otherwise H-terminated Ge(001)-(2×1), reaction BH3(g) → BH2* + H* (dissociative adsorption; BH2 goes to the Sn atom and H to the Ge atom) at the two atoms of one dimer (bare Ge and bare Sn), surface cell area 2.56 nm²
functional: r2SCAN+rVV10
transition-state interatomic distance of the B–Sn bond made in the reaction: 2.26 Å
transition-state interatomic distance of the H–Ge bond made in the reaction: 1.58 Å
TS bond length of the B–H bond that is cleaved: 1.87 Å
lower bound on the imaginary frequency of the transition state: 484 1/cm